Computed values

When a TaW<sub>4</sub>(100) slab in I4/m (10.7 Å thick) is calculated with HSE06, the density of electronic states g(E) within roughly 0.2 eV on either side of the Fermi level is 0.571 states/eV per atom. We ran PBEsol on AuCu<sub>3</sub>In in Imma and found that its density of electronic states g(E) within roughly 0.2 eV on either side of the Fermi level is 0.288 states/eV per atom, its Hill shear modulus is 42.09 GPa, its Young's modulus E in the Hill approximation is 114.7 GPa, its Poisson's ratio (Voigt–Reuss–Hill average) is 0.363, its longitudinal wave velocity of the polycrystalline aggregate is 4.107 km s⁻¹ and its shear sound speed (polycrystalline) is 1.905 km s⁻¹. We ran MS-B86bl on a Sc<sub>5</sub>SiS<sub>4</sub>(110) slab in I4/m (17.5 Å thick) and found that its density of electronic states g(E) within roughly 0.2 eV on either side of the Fermi level is 0.433 states/eV per atom. We ran WC on a MgScZn<sub>3</sub>(001) slab in Cmcm (8.7 Å thick) and found that its density of electronic states g(E) within roughly 0.2 eV on either side of the Fermi level is 0.786 states/eV per atom. When a freestanding sheet of Zr<sub>3</sub>TiSe<sub>2</sub>Te<sub>6</sub> in P2/m (N = 2 layers) is calculated with LDA, the density of electronic states g(E) within roughly 0.2 eV on either side of the Fermi level is 0.299 states/eV per atom. When a ScFe<sub>4</sub>As<sub>2</sub>(100) slab in P4<sub>2</sub>/mnm (3.5 Å thick) is calculated with MGGAC, the density of electronic states g(E) within roughly 0.2 eV on either side of the Fermi level is 0.585 states/eV per atom, the spin polarization P close to the Fermi level is -17.14 % and the max. atomic spin moment m<sub>s</sub> is 2.862 Bohr magnetons. When a W<sub>4</sub>AlSe<sub>8</sub>(001) slab in F-43m (10.1 Å thick) is calculated with PBEsol, the density of electronic states g(E) within roughly 0.2 eV on either side of the Fermi level is 0.367 states/eV per atom. We ran r2SCAN+rVV10 on the (10-10) surface of NiAs-type AlP in P63/mmc (15.5 Å film) and found that its density of electronic states g(E) within roughly 0.2 eV on either side of the Fermi level is 0.175 states/eV per atom. We ran BEEF-vdW on a Co<sub>3</sub>Si(010) slab in Cmcm (7.3 Å thick) and found that its density of electronic states g(E) within roughly 0.2 eV on either side of the Fermi level is 1.028 states/eV per atom, its spin polarization P close to the Fermi level is -44.67 % and its max. atomic spin moment m<sub>s</sub> is 1.798 Bohr magnetons. When Y<sub>2</sub>N in R-3m is calculated with r2SCAN, the density of electronic states g(E) within roughly 0.2 eV on either side of the Fermi level is 0.646 states/eV per atom and the avg. Fermi velocity v<sub>F</sub> is 3.484 10⁵ m/s. When a PtPdNi<sub>2</sub>(11-20) slab in R-3m (6.6 Å thick) is calculated with PBEsol, the density of electronic states g(E) within roughly 0.2 eV on either side of the Fermi level is 1.826 states/eV per atom, the spin polarization P close to the Fermi level is -50.00 % and the max. atomic spin moment m<sub>s</sub> is 0.844 Bohr magnetons. We ran PBEsol on a (100) thin film of ZnIn<sub>8</sub> (around 10 Å thick, {110} surface in the parent cubic setting) and found that its density of electronic states g(E) within roughly 0.2 eV on either side of the Fermi level is 0.474 states/eV per atom. We ran HISS on TaNiSi in P-62m and found that its density of electronic states g(E) within roughly 0.2 eV on either side of the Fermi level is 0.389 states/eV per atom. When the (0001) facet of cobalt (Co) in P6/mmm (3.2 Å thick) is calculated with HSE06 (remark: doubtful: the cells may be in different spin or electronic states, so their differences needn't come from the stated change), the density of electronic states g(E) within roughly 0.2 eV on either side of the Fermi level is 0.223 states/eV per atom, the spin polarization P close to the Fermi level is 18.33 % and the max. atomic spin moment m<sub>s</sub> is 2.288 Bohr magnetons. When a Mg<sub>2</sub>Zn<sub>3</sub>Ga<sub>4</sub>(110) slab in Fmmm (8.8 Å thick) is calculated with BEEF-vdW (remark: doubtful: the cells may differ in a second way, such as a distortion that only some of them made, so their differences needn't come from the stated change), the density of electronic states g(E) within roughly 0.2 eV on either side of the Fermi level is 0.330 states/eV per atom. When Fe<sub>3</sub>Si<sub>4</sub> in C2/m is calculated with r2SCAN+rVV10, the density of electronic states g(E) within roughly 0.2 eV on either side of the Fermi level is 0.442 states/eV per atom, the spin polarization P close to the Fermi level is -21.56 % and the max. atomic spin moment m<sub>s</sub> is 1.934 Bohr magnetons. We ran HSE06 on the (001) facet of plutonium monosilicide (PuSi) in Pnma (11.2 Å thick) and found that its density of electronic states g(E) within roughly 0.2 eV on either side of the Fermi level is 0.283 states/eV per atom and its spin polarization P close to the Fermi level is 27.74 %. We ran r2SCAN+SOC on an Y<sub>5</sub>SiSe<sub>5</sub>(100) slab in C2/m (6.1 Å thick) and found that its density of electronic states g(E) within roughly 0.2 eV on either side of the Fermi level is 0.249 states/eV per atom. We ran r2SCAN on a Ce<sub>2</sub>Si<sub>7</sub>(110) slab in Cmmm (17.1 Å thick) (remark: doubtful: the average over energy may be far from the value at the Fermi level itself, and can even change the other way) and found that its density of electronic states g(E) within roughly 0.2 eV on either side of the Fermi level is 0.825 states/eV per atom. We ran r2SCAN on WMoPt<sub>4</sub> in P4/mmm and found that its density of electronic states g(E) within roughly 0.2 eV on either side of the Fermi level is 0.626 states/eV per atom. When a Mg<sub>3</sub>Ir<sub>2</sub>Cu(100) slab in Cmmm (8.6 Å thick) is calculated with HSE06, the density of electronic states g(E) within roughly 0.2 eV on either side of the Fermi level is 0.286 states/eV per atom. When a ScSnTe(100) slab in P4/nmm (10.1 Å thick) is calculated with PBEsol, the density of electronic states g(E) within roughly 0.2 eV on either side of the Fermi level is 0.594 states/eV per atom. We ran HSE06 on a Ni<sub>2</sub>AgSi(110) slab in P4/mmm (7.7 Å thick) and found that its density of electronic states g(E) within roughly 0.2 eV on either side of the Fermi level is 0.287 states/eV per atom. When a Zr<sub>3</sub>C(11-20) slab in R-3m (9.7 Å thick) is calculated with r2SCAN, the density of electronic states g(E) within roughly 0.2 eV on either side of the Fermi level is 1.103 states/eV per atom.